Compound	System	Theory	Remark	Result
amorphous InGaZnO4 of low density (5.24 g/cm³)	O atom (bonded to 2 Ga and 2 Zn; to 2 Ga and 1 Zn without the defect; 2.88 Å from the defect) at an O vacancy (charge 0; the missing O was bonded to 1 In, 1 Ga and 1 Zn; nearest metals In at 1.4 Å, Ga at 1.4 Å, Zn at 2.6 Å, Zn at 3.4 Å and Zn at 3.5 Å)	LAK on r2SCAN geometries	such values missed their lab check; a learned potential made the glass	quadrupole coupling C_Q of ¹⁷O 3.42 MHz
a-InGaZnO (In:Ga:Zn = 10:1:1)	O atom (bonded to 3 In at 2.08 to 2.27 Å), defect-free, melt-quenched sample 1	r2SCAN with semicore states	such values missed their lab check; a learned potential made the glass	quadrupole coupling C_Q of ¹⁷O -2.83 MHz
a-InGaZnO (In:Ga:Zn = 2:1:1)	O atom (bonded to 2 In and 2 Zn; 2.72 Å from the defect) at an O vacancy (charge 0; the missing O was bonded to 2 In, 1 Ga and 1 Zn; nearest metals Ga at 1.7 Å, In at 2.0 Å, In at 2.2 Å, Zn at 2.2 Å and Zn at 3.1 Å)	HSE06 on r2SCAN geometries	such values missed their lab check; a learned potential made the glass; it may ionize in a larger cell	quadrupole coupling C_Q of ¹⁷O -1.58 MHz
a-InZnO (In:Zn = 1:1)	O atom (of a hydroxyl; neighbours Zn at 1.99 Å (which has 4 O), In at 2.19 Å (4 O), In at 2.35 Å (6 O); H at 1.010 Å; 1.01 Å from the defect) at an O vacancy holding two H (charge +2; as one H on metal and a hydroxyl; the missing O was bonded to 2 In and 1 Zn; nearest metals Zn at 1.9 Å, In at 2.0 Å, In at 2.3 Å, In at 3.2 Å and In at 3.4 Å)	HSE06 on r2SCAN geometries	such values missed their lab check; a learned potential made the glass	quadrupole coupling C_Q of ¹⁷O -4.04 MHz; field-gradient asymmetry η 0.52
a-GaZnO (Ga:Zn = 1:5)	O atom (bonded to 1 Ga and 3 Zn; to 1 Ga and 2 Zn without the defect; 3.92 Å from the defect) at an O vacancy holding two H (charge +2; as one H on metal and a hydroxyl; the missing O was bonded to 4 Zn; nearest metals Zn at 2.1 Å, Zn at 2.2 Å, Zn at 2.3 Å, Zn at 2.8 Å and Zn at 3.7 Å)	r²SCAN	such values missed their lab check; a learned potential made the glass; the sign means little, as η is near 1	quadrupole coupling C_Q of ¹⁷O -1.80 MHz; field-gradient asymmetry η 0.93
a-InGaO (In:Ga = 3:1)	O atom (bonded to 3 In and 1 Ga; 3.81 Å from the defect) at an O vacancy (charge +2; the missing O was bonded to 4 In; nearest metals In at 2.0 Å, In at 2.2 Å, In at 2.3 Å, In at 3.0 Å and Ga at 3.2 Å)	LAK on r2SCAN geometries	such values missed their lab check; a learned potential made the glass	quadrupole coupling C_Q of ¹⁷O 1.41 MHz
amorphous In-Ga-Zn oxide (In:Ga:Zn = 1:2:1)	O atom (bonded to 3 Ga and 1 Zn at 1.87 to 2.15 Å), defect-free, quenched sample 3	r²SCAN	such values missed their lab check; a learned potential made the glass	quadrupole coupling C_Q of ¹⁷O 3.55 MHz; field-gradient asymmetry η 0.74
a-InGaZnO (In:Ga:Zn = 1:3:2)	O atom (bonded to 1 In, 1 Ga and 1 Zn; 3.63 Å from the defect) at an O vacancy holding one H (charge +1; as H on metal; the missing O was bonded to 3 Ga and 1 Zn; nearest metals Ga at 1.8 Å, Ga at 2.2 Å, Ga at 2.3 Å, Zn at 2.3 Å and Ga at 2.9 Å)	LAK on r2SCAN geometries	such values missed their lab check; a learned potential made the glass	quadrupole coupling C_Q of ¹⁷O 3.03 MHz